Calculated properties

1. Sb_6 cluster on uncovered β-Si3N4(0001), most favorable stacked or standing-up configuration: r2SCAN+rVV10 (remark: the surface is metastable, as it has a lower form) shortest Sb-Sb bond length in the cluster 2.73 Å, shortest distance to a surface N atom 2.07 Å, cluster charge by Bader (QTAIM) partitioning 2.08 e, net spin magnetization of the cluster by Hirshfeld partitioning 0.0 Bohr magnetons, adhesion energy relative to the free cluster frozen in its supported geometry (positive = bound) 13.61 eV
2. 3-atom Sb nanocluster on the Si(100)-(2×1) surface whose dimer atoms are each terminated by one H, most stable flat-lying geometry: r2SCAN+rVV10 (remark: the flat form isn't level) shortest Sb-Sb bond length in the cluster 2.70 Å, shortest distance to a surface H atom 2.92 Å, cluster charge by Bader (QTAIM) partitioning 0.06 e, net spin magnetization of the cluster by Hirshfeld partitioning 0.9 Bohr magnetons, adhesion energy relative to the free cluster frozen in its supported geometry (positive = bound) 0.37 eV
3. 3-atom Sb cluster on the bare TiC(100) surface, most stable flat-lying geometry: r2SCAN+rVV10 shortest Sb-Sb bond length in the cluster 2.99 Å, shortest distance to a surface C atom 2.15 Å, cluster charge by Bader (QTAIM) partitioning 0.42 e, net spin magnetization of the cluster by Hirshfeld partitioning 0.0 Bohr magnetons, adhesion energy relative to the free cluster frozen in its supported geometry (positive = bound) 6.20 eV
4. Sb_4 cluster on TiN(111) with F at 100% of the next-layer N sites, most favorable stacked or standing-up configuration: r2SCAN+rVV10 (remark: an idealized termination) shortest Sb-Sb bond length in the cluster 2.82 Å, shortest distance to a surface F atom 3.63 Å, cluster charge by Bader (QTAIM) partitioning 0.08 e, net spin magnetization of the cluster by Hirshfeld partitioning 0.0 Bohr magnetons, adhesion energy relative to the free cluster frozen in its supported geometry (positive = bound) 0.48 eV